Calculated properties

PBE gives MoNbTa$_2$P$_4$ (Pm, No. 6) an average Nb-site bond length (6 nearest neighbors) of 2.595 Å.
PBEsol gives Nb$_6$CN$_5$ (C2/m, No. 12) an average Nb-site bond length (6 nearest neighbors) of 2.200 Å.
PBEsol predicts that NbRhSr$_4$O$_8$ (C2/m, No. 12) has an average Nb-site bond length (6 nearest neighbors) of 1.973 Å.
PBEsol gives NbCrP8 (C2) an average Nb-site bond length (6 nearest neighbors) of 2.444 Å.